{"formula": "orthorhombic niobium nitride Nb3N5", "sg": "Cmcm, no. 63", "case": "(001) slab, 15.5 Å thick film", "xc": "DFT-PBE", "calculated band gap [eV]": 0.93}